Computed values

* amorphous form of InGaZnO4, O atom (bonded to 2 In and 2 Ga; 2.86 Å from the defect) (the lower in shift of 2 such) at an O vacancy holding one H (charge -1; as H on metal; the missing O was bonded to 3 In and 1 Zn; nearest metals Zn at 1.5 Å, Zn at 1.7 Å, Zn at 1.8 Å, Zn at 2.4 Å and Zn at 3.2 Å): r2SCAN (remark: not checked against measurements; a learned potential made the glass; metals trap two of the electrons, and in HSE06 such forms are almost never as stable as charge +1; includes a lasting rearrangement of the glass; without the cell's charged background, about 0.2 eV higher per unit of positive charge; with the core hole its sign may differ) initial-state oxygen 1s core-electron binding energy minus its mean value in the film without defects -0.08 eV, O 1s binding energy shift without final-state effects, relative to the same atom in the absence of the defect -0.06 eV